{"compound": "beta-silicon nitride", "system": "Y replacing Si (Y_Si), charge -2, spin 1/2, about Cs symmetry, nucleus: N with 2 Si at 1.62 to 1.65 Å and 1 Y at 2.11 Å, 2.11 Å from the atom with the most spin, mean of 2 alike", "method": "DFT-HSE06", "remark": "this charge is never the stable one; the sign means little, as η is near 1", "CQ(¹⁴N) [MHz]": -1.56, "ηQ": 0.93}
{"compound": "wurtzite aluminum nitride", "space_group": "P6₃mc, No. 186", "system": "Mg replacing Al (Mg_Al), charge 0, spin 1/2, about C3v symmetry, nucleus: N with 3 Al at 1.84 to 1.88 Å and 1 Mg at 1.99 Å, 3.33 Å from the atom with the most spin, mean of 3 alike", "method": "DFT-HSE06", "remark": "the sign means little, as η is near 1", "CQ(¹⁴N) [MHz]": -0.53, "ηQ": 0.97}
{"compound": "alpha-gallium nitride", "system": "native N interstitial (Nᵢ), charge +1, spin 1, about Cs symmetry, nucleus: N with 4 Ga at 1.90 to 1.96 Å, 2.85 Å from the atom with the most spin, mean of 2 alike", "method": "r²SCAN on HSE06 geometries", "remark": "the sign means little, as η is near 1", "CQ(¹⁴N) [MHz]": -0.53}
{"compound": "Si2N2O", "space_group": "Cmc21", "system": "Cu on Si's site, charge 0, spin 3/2, about C1 symmetry, nucleus: N with 2 Si at 1.75 to 1.77 Å and 1 Cu at 1.89 Å, 1.89 Å from the atom with the most spin", "method": "r²SCAN on HSE06 geometries", "CQ(¹⁴N) [MHz]": 1.83, "N↑ − N↓ in the atom's Voronoi cell [electrons]": 0.719}